Computed values

B₂Se₆SnTi (R3̄) was studied in SevenNet-l3i5 (machine-learned potential), where its volume per atom equals 24.5 Å^3/atom.
Within HSE, CPb₅Si₂ (P3m1) is found to have a volume per atom of 27.6 Å^3/atom.
Within r²SCAN, intermetallic PdPtAuCu₂ (Cm) is found to have a volume per atom of 14.3 Å^3/atom.
Within r²SCAN, intermetallic HfTiAg (P4/nmm) is found to have a volume per atom of 18.7 Å^3/atom.
Within HSE, Sr2Mn2OTe2F2 (I4/mmm) is found to have a volume per atom of 20.4 Å^3/atom.
Within HSE, CoGe₂NiSi₂ (R3̄m) is found to have a volume per atom of 13.6 Å^3/atom.
W2IrRh (P4/mmm) was studied in r²SCAN, where its volume per atom equals 14.8 Å^3/atom.
Within r²SCAN, intermetallic Hf₂Mn₃Ir (R3̄m) (-1% equibiaxial strain in (112̄0)) (remark: not the ground state) is found to have a volume per atom of 15.8 Å^3/atom.
Bi₂GeMg (I4̄2d) was studied in N12, where its volume per atom equals 34.5 Å^3/atom.
silver zinc lead telluride (Ag₂ZnPbTe₄) (I4̄2m) (pressure: 2 GPa) was studied in r2SCAN+SOC, where its volume per atom equals 31.6 Å^3/atom.
Within Stillinger-Weber (force field), Cd₅Se₂Te₄Zn (P3m1) is found to have a volume per atom of 30.8 Å^3/atom.
Within GGA-PBEsol, intermetallic NbAl (P4/nmm) is found to have a volume per atom of 17.0 Å^3/atom.